DFT results

Formula & Symmetry & Case & Theory & Remark & Heat of formation [eV atom⁻¹] \\
\hline
Ba$_4$Ag$_2$O & P2$_1$/m & - & SevenNet-0 (machine-learned potential) & - & -0.93 \\
SnSi$_4$C$_3$Ge$_2$ & Imm2 & 2D form, 1L & DFT-LDA & doubtful: it includes the strain energy of another functional's geometry & 0.26 \\
CaMg$_2$Cu$_2$ & C2/m & - & DFT (r2SCAN) & - & -0.08 \\
Ba$_2$SrAg & Pnma & - & DFT (PBEsol) & - & -0.13 \\
InTeS & P2$_1$/c & - & r²SCAN+D4 & doubtful: it includes the strain energy of another functional's geometry & -0.52 \\
FeCuO & P4/nmm & 2D form, 1L & rVV10 & not the ground state & -0.44 \\
YbZnPb & P6$_3$mc & - & hybrid DFT (HSE06) & doubtful: it includes the strain energy of another functional's geometry & -0.42 \\
HfTiTa$_2$Pt$_2$S$_{12}$ & P1 & - & PET-OMat-S (machine-learned potential) & doubtful: it includes the strain energy of another functional's geometry & -0.88 \\
Cs$_2$RbTcO$_4$ & I$\bar{4}$2m & - & DFT (r2SCAN) & - & -1.72 \\
AlTa$_2$W$_5$ & Pm & - & MACE-MPA-0 (machine-learned potential) & - & -0.01 \\
Sr$_2$Ag$_2$ZrSe$_4$S & Cm & - & BLYP & doubtful: it includes the strain energy of another functional's geometry & -1.36 \\
Na$_2$TlPO$_4$ & I$\bar{4}$2m & - & DFT (PBEsol) & - & -1.98 \\
Sn$_3$Mg$_2$Se$_2$Te$_3$ & Immm & - & PET-MAD-S 1.6 (machine-learned potential) & - & -0.64 \\
Y$_3$PdZn$_3$Ge$_2$ & P$\bar{6}$2m & - & DFT (PBEsol) & - & -0.79 \\
Ag$_8$As & I4/mmm & - & MACE-MPA-0 (machine-learned potential) & - & 0.04 \\
RaTe & Fm-3m & - & DFT (r2SCAN) & - & -2.00 \\
TaNb2Ru5 & Pbam & - & DFT (r2SCAN) & - & -0.33 \\
Mg4Ti2SiGeN8 & Pm & - & PET-OMat-S+D3(BJ) (machine-learned potential) & - & -1.17 \\
Ga$_4$Al$_6$P$_5$Sb$_5$ & Cm & - & r²SCAN-L & doubtful: it includes the strain energy of another functional's geometry & -0.35 \\
In$_8$Ge$_2$Sb$_4$SeS & Amm2 & - & PET-OMat-S (machine-learned potential) & - & -0.15 \\
Sn$_6$S$_2$SeTe$_3$ & C2/m & - & hybrid DFT (HSE06) & doubtful: it includes the strain energy of another functional's geometry & -0.30 \\
Ti$_6$C$_2$N & P4$_2$/mnm & - & MS-PBEl & doubtful: it includes the strain energy of another functional's geometry & -0.89 \\
La2SiO5 & P21/c & - & BLYP & doubtful: it includes the strain energy of another functional's geometry & -3.43 \\
Ni$_3$AgCu$_4$ & Pmm2 & - & optPBE-vdW & - & 0.08 \\